With PBE+D3(BJ), we obtain for neutral Ga(Sb) in zinc-blende gallium antimonide (32-atom supercell, Sb-rich conditions) (remark: doubtful: it includes the strain energy of another functional's geometry) a defect formation energy of 1.10 eV.
With GGA-PBEsol, we obtain for neutral Ti(Hf) in ordered Hf0.2Ti0.8N (space group No. 166) (supercell size: 40 atoms, reference: pure elements) a defect formation energy of -0.28 eV.
With PBE+D3, we obtain for a neutral O vacancy (next to 3 Mg and 1 Zn) in MgZnO2 (space group P3m1) (36-atom cell, from the pure elements) (remark: doubtful: it includes the strain energy of another functional's geometry) a defect formation energy of 5.47 eV.
Calculations on neutral V(In) in GaInCdO4 (space group No. 74) (supercell size: 28 atoms, reference: pure elements) with PBE+D3(BJ) (remark: doubtful: it includes the strain energy of another functional's geometry) yield a defect formation energy of 8.47 eV.
Calculations on neutral In(Ga) (next to 1 As and 3 P) in Ga2In2P3As (space group No. 160) (supercell size: 32 atoms, reference: pure elements) with PET-OMAD-S (machine-learned potential) yield a defect formation energy of 0.24 eV.
Calculations on neutral V(S) in thallium bismuth sulfide (space group No. 166) (supercell size: 28 atoms, reference: pure elements) with WC (remark: doubtful: it includes the strain energy of another functional's geometry) yield a defect formation energy of 1.86 eV.
With optB88-vdW, we obtain for neutral V(Si) (site 1 of 3) in NbSi3C4 (space group No. 156) (supercell size: 32 atoms, reference: pure elements) (remark: doubtful: it includes the strain energy of another functional's geometry) a defect formation energy of 6.19 eV.
With GGA-PBE, we obtain for neutral Mg(Zn) in ZnMg2O3 (space group No. 139) ((001) biaxial strain ε = +0.75%, 30-atom cell, relative to the pure elements) (remark: doubtful: it includes the strain energy of another functional's geometry) a defect formation energy of -2.71 eV.
Calculations on a neutral C vacancy (site 1 of 2) in graphite (C) (space group P63/mmc) (under +3% of biaxial strain in the (0001) plane, 48-atom cell, from the pure elements) with SCC-DFTB+LJ (tight binding) (remark: doubtful: it includes the strain energy of another functional's geometry) yield a defect formation energy of 8.33 eV.
Calculations on a neutral Ni interstitial in CoNi3Si8 (space group Pm-3m) (24-atom cell, from the pure elements) with GGA-PBE (remark: doubtful: it includes the strain energy of another functional's geometry) yield a defect formation energy of 1.00 eV.
Calculations on neutral V(Pt) in Sn4Pt (space group No. 15) (30-atom supercell, Sn-rich conditions) with SevenNet-0 (machine-learned potential) yield a defect formation energy of 0.23 eV.
With GGA-PBEsol, we obtain for neutral V(Mo) (next to 4 Co and 4 Mo) in AlCoMo2 (space group No. 216) (supercell size: 32 atoms, reference: pure elements) (remark: doubtful: it includes the strain energy of another functional's geometry) a defect formation energy of 2.50 eV.